{"formula": "wurtzite AlN", "sg": "P63mc", "case": "Zr on Al's site next to interstitial N, in its lowest form at each charge", "xc": "HSE06", "remark": "not checked against measurements", "(+1/0) charge transition level above the VBM at +1.5% hydrostatic volume change [eV]": 1.879, "defect level E(+1/0) − Ev, (001) biaxial strain of +2% [eV]": 1.619, "CTL (+1/0) from the valence band edge at -1% strain, [100] uniaxial loading, most favourable orientation [eV]": 1.978, "CTL (+1/0) from the valence band edge at +1% strain, [100] uniaxial loading, most favourable orientation [eV]": 1.848}